subsurface interstitial N under the Si-terminated C49-TiSi2(021) surface, axes a < c < b, the most weakly bound atom of an adsorbed layer of 9.8 N atoms/nm² (8 per cell), with the others left on the surface, most stable site 2.37 to 4.73 Å deep / BEEF-vdW on rescaled rev-vdW-DF2 geometries (remark: the same calculation in rev-vdW-DF2 missed its lab check on pure metals; the real surface would probably be partly covered by its own adatoms; the layer reconstructs the surface, and other reconstructions may be lower; reference state: metastable, as a structure with one of the layer's atoms under the surface lies lower) / E$_{rel}$ with respect to N_ads 1.55 eV
N absorbed at a subsurface interstitial site of the Mo/Si-terminated tetragonal MoSi$_{2}$(110) surface, weakest-bound N at 9.3 atoms/nm² (5/cell), most stable site at 2.15–4.3 Å depth, others still adsorbed / r2SCAN+rVV10 on rescaled rev-vdW-DF2 geometries (remark: the same calculation in rev-vdW-DF2 missed its lab check on pure metals; the layer reconstructs the surface, and other reconstructions may be lower; reference state: metastable, as a structure with another adatom moved lies lower) / E$_{rel}$ with respect to N_ads 2.23 eV